rev-vdW-DF2 predicts that CH3CH2CH2C adsorbed on Mo/Si-terminated tetragonal MoSi2(110) has a q_ads (Bader) of -1.70 e, a Δφ on adsorption at 1.25 nm² per adsorbate of -0.42 eV and a top harmonic vibrational frequency of the adsorbed species of 3019 cm-1.

r2SCAN molecular dynamics predicts that one impact of a neutral 25 eV Ar atom on hydroxylated m-HfO2(-111) slab, 2.3 OH nm⁻² terminal and 2.3 OH nm⁻² bridging, after exchanging 4.6 OH per nm² for Cl (normal incidence, aimed 0.1 Å from the highest Hf atom, on a line passing 1.97 Å from an Cl 1.2 Å above the top and 0.10 Å from an Hf 0.3 Å below the top, slab at 0 K, depths below the host's highest atom, negative above it) (remark: the total energy wasn't well conserved; one trajectory, not a mean) has a projectile kinetic energy at 1.2 fs of 25.01 eV, a projectile kinetic energy at 7.1 fs of 24.91 eV, a projectile kinetic energy at 13 fs of 24.27 eV, a projectile kinetic energy at 19 fs of 22.38 eV, a projectile kinetic energy at 25.2 fs of 18.27 eV and a projectile kinetic energy at 33.4 fs of 1.91 eV.

GGA-PBEsol gives the band of the skeletal bend at CH bonded to two C and Hf (mixed with the bend of CH bonded to two C and Hf; the higher in wavenumber of 2 such; 3 modes per cell) at the reacting site after the step O-Hf(C5H5)2Cl* + H2O → O-Hf(C5H5)2(OH)* + HCl (earlier: HfCp2Cl2 binds at O-H and loses Cl as HCl) on α-cristobalite SiO2(101) with 4.9 single silanols per nm² (1.6 nm² cell) (remark: such values missed their lab check in r2SCAN+rVV10; another conformer than in r2SCAN+rVV10; the product may have lower forms) a mean harmonic wavenumber weighted by IR intensity of 830 cm-1.

PBEsol on HSE06 geometries predicts that Os at a substitutional site in cubic diamond (C) (charge -1, spin 1/2, about C3v symmetry, nucleus: C with 4 C at 1.54 to 1.56 Å, 3.08 Å from the atom with the most spin, mean of 3 alike) has a ¹³C Fermi contact term a of 14.0 MHz, an anisotropic ¹³C HFC A_aniso (A∥ = A_iso + 2A_aniso) of 0.41 MHz and a spin-up minus spin-down electron count in the atom's Voronoi cell of 0.005 electrons.

r2SCAN meta-GGA gives Cd impurity in hexagonal TaN (No. 187) (element-rich limits at μi = μi(pure element) or where a vacancy formation energy reaches zero, other compounds neglected) (remark: this method missed its lab check; a structure wasn't relaxed in its final electronic state) an equilibrium activation energy for diffusion by the Ta vacancy mechanism, relative to its most stable site (Ta-rich limit) of 6.59 eV and a Q (V_Ta mechanism, equilibrium, N-rich, from the most stable site) of 3.94 eV.

r2SCAN molecular dynamics predicts that the recoil ejection of Cl from the surface of H-terminated Si(110) (one H per surface Si) after addition of 1.6 HCl per nm² (kick along the outward normal to the Cl atom, which has 1 Cl-Si bond to the surface and is outermost, 1.25 nm² cell at 0 K, one trajectory after a recoil of 4.276 eV, the departing fragment being the kicked atoms with any ligands that hung on them, less any that have broken away) has a normal-component kinetic energy of the leaving fragment at 10.64 fs of 3.71 eV, a normal-component kinetic energy of the leaving fragment at 23.34 fs of 2.53 eV, a normal-component kinetic energy of the leaving fragment at 38.74 fs of 1.29 eV, a normal-component kinetic energy of the leaving fragment at 69.54 fs of 0.15 eV, a normal-component kinetic energy of the leaving fragment at 98.14 fs of 0.79 eV and a normal-component kinetic energy of the leaving fragment at 159.74 fs of 0.47 eV.

r2SCAN ΔSCF on r2SCAN+rVV10 geometries gives a surface Si atom (bonded to 4 N, and to O of the adsorbate; 1.6 Å below the adsorbate-free surface's top heavy atom) beside intact adsorbed EtOH on non-crystalline Si3N4 with 4.3 F and 4.3 NH terminations per nm² (surface concentration Γ = 0.86 nm⁻²) (remark: its lab check passed, but had no case like this; one small patch, and a learned potential made the glass; the surface is metastable, as it has a lower form) a Si 2p3/2 binding energy (referenced to the vacuum level of the adsorbate-free surface, calibrated to one measured line) of 107.13 eV, a binding energy offset of the silicon 2p3/2 photoemission peak from the substrate's own peak of 0.11 eV, a Si 2p3/2 core-level shift excluding final-state screening, relative to the same line of the substrate of 0.07 eV and a relaxation contribution to the Si 2p3/2 chemical shift with respect to the substrate peak of 0.04 eV.

LAK on r2SCAN geometries gives an O atom (bonded to 4 Zn; 3.03 Å from the defect) at an O vacancy with one H 3.5 Å away (charge -1; as H on metal; the missing O was bonded to 1 In and 3 Zn; the metals nearest to the vacant site are In at 1.6 Å, Zn at 1.9 Å, Zn at 2.6 Å, Zn at 2.6 Å and Zn at 3.0 Å) in amorphous In-Zn oxide (In:Zn = 1:5) (remark: such values missed their lab check; a learned potential made the glass; metals trap two of the electrons, and in HSE06 such forms are almost never as stable as charge +1; includes a lasting rearrangement of the glass) a NQCC C_Q for ¹⁷O of -2.44 MHz.

r2SCAN+rVV10 predicts that the reaction InMe3 → InMe2* + Me* (dissociative adsorption) on bare InAs(110) (1.57 nm² cell) has a zero-point vibrational energy (ZPVE) correction to the adsorption energy of the reactant before it reacts of 0.04 eV and a zero-point energy correction to the reaction energy from the separated reactants to the product of 0.04 eV.

RPBE predicts that Ti diffusion in fcc Ir (bulk) (remark: the same calculation in r2SCAN missed its lab check) has a Ti_Ir–V_Ir pair migration barrier of 2.66 eV.

r2SCAN meta-GGA predicts that Mo at the Ir(111)/β-Si3N4(0001) coincidence interface (areal solute density 1/1.60 nm⁻², commensurate 25:3 surface cells, θ = 30°, ε(Si3N4) = 3.2%, 3.2%) (remark: not checked against measurements; an idealized interface, with no sites tried inside the Si3N4; the fracture surfaces are metastable; includes a transfer of charge that parted faces wouldn't have) has a ΔE_seg (free surface) for a solute moving from a bulk Ir substitutional site onto the Si3N4 fracture surface, negative if bound of 2.33 eV.

HISS gives the hydrogen-decorated oxygen vacancy close to the a-Al2O3/bixbyite-In2O3(001) interface (5.2 Å into the a-Al2O3 from interface 1) (remark: one site in one model; the defect moves or rebonds away from this site; a lower structure may be missing; the passivant doesn't stay bonded at the defect; includes a wider rearrangement of the stack; not checked against measurements) a reaction energy ΔE for passivation with a reservoir of H2 molecules and the Fermi level in the middle of the bixbyite In2O3 band gap (exothermic if ΔE < 0) of -2.28 eV.

HSE06 hybrid DFT gives substitutional Cu on the Ti site in anatase (TiO2) (spin state with total moment 4 μB for defect charge +1 and 3 μB for defect charge 0) (remark: the same atoms are lower as another defect; the host also self-traps holes; such energies were too low in their lab check) a vertical optical ionization energy, hole to the valence band, initial charge state +1 of 1.90 eV.

ωB97X-D3(BJ) predicts that the gas-phase silylation Co(tmeda)Cl2 + SiH2Cl2 → Co(SiHCl2)(tmeda)Cl + HCl (tmeda: tetramethylethylenediamine) has an interatomic distance R(Co-Si) of the newly created bond in the first product of 2.39 Å, a Mayer's bond order for the new cobalt-silicon bond in the first-listed product of 0.88, a partial atomic charge (Hirshfeld) on Co in product 1 of 0.18 e, a new H–Cl bond length in the second product of 1.28 Å and a Mayer bond index for the H-Cl bond formed in the second product of 0.99.

r2SCAN meta-GGA gives P on Si's site next to interstitial H in 3C-SiC (F-43m) (3C polytype, charge 0, C3v symmetry) (remark: the defect has a further local mode, which wasn't calculated) a P–H bond length at the defect of 1.750 Å and a net spin magnetic moment of 0 Bohr magnetons.

r2SCAN with semicore states predicts that an O atom (bonded to 2 In and 1 Ga at 1.81 to 2.11 Å) in non-crystalline In-Ga oxide of metal composition In:Ga = 1:5 (quenched sample no. 6, free of defects) (remark: such values missed their lab check; a learned potential made the glass) has a NQCC C_Q for ¹⁷O of 5.23 MHz.

optB88-vdW//rev-vdW-DF2 predicts that the reaction CHCHCH* → C2H2* + CH* on Rh(100) (remark: the same calculation in rev-vdW-DF2 missed its lab check) has a barrier height from the adsorbed reactant to the transition state of 1.03 eV.

r2SCAN+rVV10 predicts that tetragonal (P42/nmc) HfO2 with Si on 6.25% of the cation sites and Sn on 6.25% of the cation sites (stress-free, one quasi-random Hf28Si2Sn2O64 cell) (remark: not checked against measurements; the tetragonal cell is distorted, and is tetragonal only on average) has a pseudocubic lattice parameter, shortest axis of 5.028 Å, an intermediate axis length of the pseudocubic unit cell of 5.032 Å and a largest of the three pseudocubic cell lengths of 5.231 Å.

HISS predicts that C on O's site in monoclinic ZrO2 (P21/c) (on the O site with 4 Zr neighbours at a mean 2.21 Å, net spin 1 μB at charge -1 and 0 μB at charge -2) (remark: one charge is never the lowest (negative U); such barriers missed their lab check, and real ones can be far lower) has a ΔEb for electron capture, q = -1 (classical, from potential energy curves along the configuration coordinate) of 0.70 eV and an activation barrier for capture of an electron at charge -1, Marcus model of 0.67 eV.

PW6B95-D3(BJ)//ωB97X-D3(BJ) predicts that the gas-phase elimination of N,N'-dimethylacetamidine from Ir(Me-amd)(CO)2 + HCl, forming IrCl(CO)2 (HMe-amd: N,N'-dimethylacetamidine, Me-amd: N,N'-dimethylacetamidinate) (remark: the same calculation in ωB97M-V missed its lab check on activation energies; the saddle lies below the separated products) has a ΔH‡(298 K) relative to separated reactants on the singlet surface of 3.0 kJ/mol.

optB88-vdW//rev-vdW-DF2 predicts that the decomposition of surface-bound CCHCH2CHC to surface-bound CCHCHCHC and hydrogen adatom on Pt(111) (remark: not checked against measurements) has a reaction energy relative to isolated adsorbed species, without coadsorbate interactions of 0.08 eV.

r2SCAN meta-GGA predicts that C on B's site next to a vacancy of N in BN (F-43m) (charge +1, C3v symmetry) has a ⟨d(C–N)⟩ over 3 N neighbors of the defect C of 1.479 Å and a net spin magnetic moment of 1 Bohr magnetons.

DD-PBE0 on HSE06 geometries predicts that a defect pair of substitutional Al on the Hf site and substitutional Ta on the Hf site in HfZrO4 (No. 7) (polar orthorhombic phase, Hf and Zr in alternate (001) planes, charge -1, spin 1/2, about C1 symmetry, nucleus: Ta with 7 O at 1.97 to 2.34 Å, part of the defect and with the most spin) (remark: transition-metal guests' couplings missed their lab check; the orbital term is left out, and may be large; the isotropic part lacks core polarization) has a tantalum-181 axial hyperfine constant (A∥ − a)/2 of -75.4 MHz.

ωB97X-D3(BJ) predicts that the gas-phase reaction Hf(CH3O)3Cp + SiH(OSiH3)3 → Hf(Si(OSiH3)3)(CH3O)3 + CpH (second reactant: a molecular model of a hydride; surface modeled: silica) has an interatomic distance R(Hf-Si) of the newly created bond in the first product of 2.72 Å, a Mayer's bond order for the new hafnium-silicon bond in the first-listed product of 0.90, a partial atomic charge (Hirshfeld) on Hf in product 1 of 0.74 e, a new H–C bond length in the second product of 1.11 Å and a Mayer bond index for the H-C bond formed in the second product of 0.92.